First-principles data

Q: What does r2SCAN+rVV10 give for a surface N atom (bonded to 2 H and Si, and to Hf of the adsorbate; 0.1 Å above the adsorbate-free surface's top heavy atom) beside intact adsorbed HfCl4 on a-Si₃N₄ with 4.3 NH₂/nm² and 4.3 NH/nm² (coverage 0.86 per nm²) (remark: one small patch, and a learned potential made the glass; the surface is metastable, as it has a lower form)?
A: The r(N-H) is 1.02 Å, the r(N-Si) is 1.78 Å and the interatomic distance of the N-Hf bond (substrate to adsorbate) is 2.36 Å.

Task: estimate the r2SCAN+rVV10 result for a surface N atom (bonded to H and 3 Al; level with the adsorbate-free surface's top heavy atom) beside reacted EtSH (split into C2H5S (on Al) and H (on N)) on clean AlN(101̄0) (coverage 1.08 per nm²) (remark: other products may be lower).
Answer: r(N-H) 1.02 Å, shortest N–Al bond length 1.89 Å and length of the longest nitrogen–aluminum bond 1.91 Å